Calculated properties

Q: What does rev-vdW-DF2 give for the reaction HMe-amd* → Me-amd* + H* on Al/Ru-terminated RuAl(110) (HMe-amd: N,N'-dimethylacetamidine, Me-amd: N,N'-dimethylacetamidinate)?
A: The N-H distance in the transition state (breaking bond) is 1.41 Å, the magnitude of the transition state's imaginary frequency (rigid slab) is 1094 cm-1, the net Bader charge on the adsorbate in the transition state is -0.31 e and the zero-point correction to the forward barrier is -0.18 eV.

Task: estimate the rev-vdW-DF2 result for SiH3CH3 adsorbed on Mo/Si-terminated tetragonal MoSi2(110) (remark: this method missed its lab check on binding energies).
Answer: harmonic free energy of adsorption at 10 Pa (200 °C) -0.25 eV, harmonic free energy of adsorption at 10 Pa (300 °C) -0.01 eV and harmonic free energy of adsorption at 10 Pa (400 °C) 0.23 eV